{"formula": "low-density a-InGaZnO4 (ρ = 4.75 g/cm³)", "case": "Zn atom (bonded to 3 O at 1.87 to 1.95 Å), undefected host, quenched structure no. 4", "xc": "HSE06 on r2SCAN geometries", "remark": "such values missed their lab check; a learned potential made the glass", "QCC C_Q for Zn-67 [MHz]": 49.3}